ωB97X-D3(BJ) run on exchange reaction TaCl5(g) + GeH4(g) → TaHCl4(g) + GeH3Cl(g) finished: length of the newly formed Ta–H bond in the first product = 1.73 angstrom, first-product Mayer bond order for the newly created Ta–H bond = 0.96, first product's Hirshfeld charge on tantalum = 0.58 e, Ge-Cl distance (new bond, second product) = 2.15 angstrom, Mayer bond order of the second product's new germanium–chlorine bond = 1.01, Hirshfeld partial charge q(Ge) in the second product = 0.33 e